| formula | system | theory | remark | result |
|---|---|---|---|---|
| gas-phase fragmentation of AlFCl⁺ to Cl⁺ and neutral AlF | - | ωB97M-V//ωB97X-D3(BJ) | not checked against measurements | energy of dissociation at 0 K 7.59 eV |
| amorphous Al₂O₃ with 7.2 OH/nm² | reaction [C5HF6O2]* + MoO2Cl2 → Cl* + [C5HF6O2]MoO2Cl at a full inhibitor layer of hexafluoroacetylacetone (enol) (bound by Hhfac + OH* → C5HO2F6* + H2O; 2.7 per nm²), less one molecule per cell,, slab cell with a surface area of 1.11 nm² | r2SCAN+rVV10 | not checked against measurements; from a constrained structure, not a true saddle; one patch of a glass that a learned potential made; the constraint may raise the top; the products lie above the transition state; the slab has a lower form | E_TS − E(separated reactants) 0.46 eV |
| substitutional In at the Si site 1.4 Å below the Si-terminated (011) surface of MnP-type RhSi | indexed with b < a < c, In off-site after relaxation | rev-vdW-DF2 | this method missed its lab check on pure metals | substitution energy E_sub with InH₃ gas minus 3/2 H₂ as the In reservoir and solid Si as the Si reservoir -0.37 eV; energy change on moving the impurity to this site from an equivalent site 4.2 Å below the surface -0.32 eV |
| glassy InGaZnO₄ | Ga atom (bonded to 4 O; 3.75 Å from the defect) at interstitial H (charge -1; as H on metal; nearest metals Zn at 1.6 Å, Ga at 1.9 Å, Zn at 2.7 Å, Zn at 3.0 Å and Zn at 3.6 Å) | r²SCAN | not checked against measurements; a learned potential made the glass; usually not the lowest form at this charge; without the cell's charged background, about 0.2 eV higher per unit of positive charge; with the core hole its sign may differ | Ga 1s binding energy shift without final-state effects, relative to the Ga average in the defect-free film -0.22 eV; Ga 1s BE shift (initial state only, same atom, defective minus pristine) -0.37 eV |